A surface Ru atom (bonded to 9 Ru, and to O of the adsorbate; 1.2 Å below the adsorbate-free surface's top heavy atom; one of 3 alike) beside reacted RuO4 (split into O2Ru (on Ru) and 2 × O (on Ru)) on Ru(0001), with a quarter layer of O in hcp hollows (2×2) (coverage 0.99 per nm²) was studied in r²SCAN+rVV10 (remark: other products may be lower), where its d_min(Ru–Ru) equals 2.58 Å, its longest Ru–Ru bond length equals 2.72 Å and its distance from surface Ru to the bonded O atom of the adsorbate equals 1.92 Å.